* Ca2Ni3PtAs4 (P-4m2): r2SCAN meta-GGA small-sphere absorption in water over the 400–700 nm range 25 μm²/μm³, small-sphere absorption in water over the 700–1350 nm range 5.6 μm²/μm³
* Ag2 Se6 Sn3 Y1 (C2/m, No. 12): r2SCAN+rVV10 small-sphere absorption in water over the 400–700 nm range 6.7 μm²/μm³, small-sphere absorption in water over the 700–1350 nm range 3.3 μm²/μm³
* Ir1 Sb2 Sr1 (Cmcm, No. 63): r2SCAN+rVV10 small-sphere absorption in water over the 400–700 nm range 19 μm²/μm³, small-sphere absorption in water over the 700–1350 nm range 9.5 μm²/μm³
* Ir1 Mg2 P1 (Amm2, No. 38): r2SCAN meta-GGA small-sphere absorption in water over the 400–700 nm range 20 μm²/μm³, small-sphere absorption in water over the 700–1350 nm range 6.1 μm²/μm³
* TaPtSe5 (Cmcm): r2SCAN+rVV10 small-sphere absorption in water over the 400–700 nm range 14 μm²/μm³, small-sphere absorption in water over the 700–1350 nm range 5.7 μm²/μm³
* Hf2MoAl3 (R-3m): r2SCAN meta-GGA small-sphere absorption in water over the 400–700 nm range 14 μm²/μm³, small-sphere absorption in water over the 700–1350 nm range 5.6 μm²/μm³
* Pr1 Sc1 Si1 (I4/mmm, No. 139): r2SCAN meta-GGA small-sphere absorption in water over the 400–700 nm range 17 μm²/μm³, small-sphere absorption in water over the 700–1350 nm range 4.5 μm²/μm³
* Bi4 Ge1 Y5 (I4/m, No. 87): r2SCAN+rVV10 small-sphere absorption in water over the 400–700 nm range 13 μm²/μm³, small-sphere absorption in water over the 700–1350 nm range 8.9 μm²/μm³
* La1 Se2 Y1 (R3m, No. 160): r2SCAN+rVV10 small-sphere absorption in water over the 400–700 nm range 31 μm²/μm³, small-sphere absorption in water over the 700–1350 nm range 8.6 μm²/μm³
* I1 La4 Rh2 (R-3m, No. 166): r2SCAN+rVV10 small-sphere absorption in water over the 400–700 nm range 17 μm²/μm³, small-sphere absorption in water over the 700–1350 nm range 7.7 μm²/μm³
* B4 Ir4 Rh1 Y2 (Fmmm, No. 69): r2SCAN meta-GGA small-sphere absorption in water over the 400–700 nm range 15 μm²/μm³, small-sphere absorption in water over the 700–1350 nm range 4.2 μm²/μm³
* Au3 Ga1 Y2 Zn4 (P-4m2, No. 115): r2SCAN meta-GGA small-sphere absorption in water over the 400–700 nm range 25 μm²/μm³, small-sphere absorption in water over the 700–1350 nm range 3.6 μm²/μm³
* Mg1 Ni1 Zn11 (C2/m, No. 12): r2SCAN meta-GGA small-sphere absorption in water over the 400–700 nm range 9.2 μm²/μm³, small-sphere absorption in water over the 700–1350 nm range 2.6 μm²/μm³
* Y6N3SeS2 (C2/m): r2SCAN meta-GGA small-sphere absorption in water over the 400–700 nm range 23 μm²/μm³, small-sphere absorption in water over the 700–1350 nm range 13 μm²/μm³
* PdGa5 (I4/mcm): r2SCAN meta-GGA small-sphere absorption in water over the 400–700 nm range 7.2 μm²/μm³, small-sphere absorption in water over the 700–1350 nm range 2.3 μm²/μm³
* Ba2 Si3 Sn1 Zn4 (P4mm, No. 99): r2SCAN meta-GGA small-sphere absorption in water over the 400–700 nm range 11 μm²/μm³, small-sphere absorption in water over the 700–1350 nm range 5.2 μm²/μm³